{"compound": "transfer of one phosphorus atom from adsorbed Mo(NH₃)P to the Mo/N-terminated β-Mo₂N(001) surface to leave adsorbed Mo(NH₃)", "method": "optB88-vdW//rev-vdW-DF2", "remark": "the same calculation in rev-vdW-DF2 missed its lab check; an earlier saddle may be higher; no saddle was found on the path", "energy of the proposed path's top above the adsorbed reactant [eV]": 0.43}
{"compound": "the reaction Al(CH3)2Cl* → Al(CH3)2* + Cl* on Al-terminated Al3Ta(110) precovered with 17.9 Ta per nm²", "system": "1.4 nm² cell", "method": "optB88-vdW//rev-vdW-DF2", "remark": "the same calculation in rev-vdW-DF2 missed its lab check on clean surfaces' barriers; a bond is so stretched that an adsorbate may be little more than its pieces; an adsorbed state may be short-lived; it may split as it lands; no saddle was found on the path", "energy of the proposed path's top above the adsorbed reactant [eV]": 0.25}